Formula  Space group  Functional  Remark  ΔH_mix relative to ThTi2O6 (C2/m) and ThZr2O6 (C2/m) [meV per atom]
ThZrTiO6  Cm  r²SCAN+D3(BJ)-ATM  doubtful: it includes the strain energy of another functional's geometry  13.20